DFT results

crystal  space group  system  method  lowest Γ-point phonon frequency excluding acoustic modes (imaginary reported as negative) [1/cm]
1T-PtS2  -  +2.25% shear strain between [1-100] and [0001]  MACE-MPA-0+D3(BJ) (machine-learned potential)  275.9
La2MnCoSi6  Amm2  -2.25% biaxial strain in the (001) plane  r2SCAN  108.7
SnO  Pmn21  +2.4% shear strain between [100] and [001]  LDA  99.96
rock salt PbS  -  +1% uniaxial strain along [110]  r2SCAN  18.41